{"formula": "LaRhZn2", "sg": "Cmcm", "xc": "r2SCAN", "n(Zn 3d) per atom summed over filled states": 10, "Zn 3d-band center vs. EF (occupied states) [eV]": -7.18}